{"formula": "La2NiTiO6", "sg": "R-3", "case": "(11-20) surface, 8.3 Å film", "xc": "r²SCAN", "remark": "not the ground state", "surface energy σ [J m⁻²]": 1.17}